Calculated properties

Tl_Al in cubic Nb₃Al₂C (niobium aluminum carbide) in P4₁32, no. 213 (substituted fraction x = 1/8) was studied in WC (remark: doubtful: it includes the strain energy of another functional's geometry), where its ΔE_sub equals 1.40 eV. Ru_Fe in monoclinic LiFeAl₂O₆ (lithium iron aluminum oxide) in C2/m, no. 12 (substituted fraction x = 1/5) was studied in PBEsol (remark: not the ground state; doubtful: two programs disagree under PBEsol), where its ΔE_sub equals 1.21 eV. Within r2SCAN, Bi_Ta in Heusler TaCo₂Al (substituted fraction x = 1/8) is found to have a ΔE_sub of 3.47 eV. Within PBEsol, O substituting for C (site 1 of 2) in Ti5V2C3 in R-3m (1 in 12) (remark: doubtful: the cells may differ in a second way, such as a distortion that only some of them made, so their differences needn't come from the stated change) is found to have a ΔE_sub of -4.28 eV. Within r2SCAN, Al_Si in orthorhombic HfTa₂WSi₂ (hafnium tantalum tungsten silicide) in Fmm2, no. 42 (substituted fraction x = 1/12) is found to have a ΔE_sub of 1.04 eV. Within PET-MAD-S 1.6+D3(BJ) (machine-learned potential), Te_Se (site 2 of 2) in monoclinic InGa₅Se₂S₄ in Cm, no. 8 (substituted fraction x = 1/6) is found to have a ΔE_sub of 0.70 eV. Within PBEsol, Sb_Ti (site 1 of 2) in monoclinic Cu₂Ti₃O₈ (copper titanium oxide) in C2/m, no. 12 (substituted fraction x = 1/6) (remark: not the ground state) is found to have a ΔE_sub of 4.93 eV. Within WC, Na_Ti in rhombohedral BaTiO₃ (substituted fraction x = 1/7) (remark: doubtful: it includes the strain energy of another functional's geometry) is found to have a ΔE_sub of 9.85 eV. Ca_Y in orthorhombic CsYZnTe₃ (cesium yttrium zinc telluride) in Cmcm, no. 63 (substituted fraction x = 1/6) was studied in HSE06 (remark: doubtful: it includes the strain energy of another functional's geometry), where its ΔE_sub equals 1.67 eV. Within r²SCAN+SOC, Si_C in monoclinic TiNb₂C₂ (titanium niobium carbide) in C2/c, no. 15 (substituted fraction x = 1/12) (remark: doubtful: it includes the strain energy of another functional's geometry) is found to have a ΔE_sub of 3.40 eV. Re_Mo in orthorhombic intermetallic TaMoIr₂Co₄ in Amm2, no. 38 (substituted fraction x = 1/4) was studied in r2SCAN, where its ΔE_sub equals 0.26 eV. Within PBEsol, Mg_Li in trigonal KLi₂LuSb₂ (potassium lithium lutetium antimonide) in P3̄m1, no. 164 (substituted fraction x = 1/18) is found to have a ΔE_sub of 1.01 eV. Ga_Zn in monoclinic Cu₂ZnSiSTe₃ in Cm, no. 8 (substituted fraction x = 1/4) was studied in r2SCAN, where its ΔE_sub equals 1.03 eV. Within r2SCAN, a vanadium atom occupying a manganese lattice site in rhombohedral MnPdTe (manganese palladium telluride) in R3m, no. 160 (substituted fraction x = 1/8) (remark: doubtful: it includes the strain energy of another functional's geometry) is found to have a ΔE_sub of 0.92 eV. Cl substituting for Se in Sn3SeTe2 in P-3m1 (1 in 4) was studied in PET-OMat-S (machine-learned potential), where its ΔE_sub equals -0.31 eV. Within r2SCAN, Tl_Cd in tetragonal AgCuCdSiS₄ in I4̄, no. 82 (substituted fraction x = 1/4) is found to have a ΔE_sub of 1.33 eV.